DFT results

Task: estimate the PET-MAD-S 1.6 (machine-learned potential) result for L12 Mg<sub>3</sub>Sn.
Answer: v<sub>L</sub> (polycrystal) 4.810 km/s, isotropic aggregate V<sub>S</sub> 2.821 km/s and Debye temperature derived from elastic moduli 331.8 K

Task: estimate the PBEsol result for BaSrTi<sub>2</sub>O<sub>6</sub> (P4mm, #99).
Answer: a-axis lattice constant 3.933 angstrom, unit-cell parameter c 7.953 angstrom, ρ 5.623 g/cm3 and mean nearest-neighbor separation 2.081 angstrom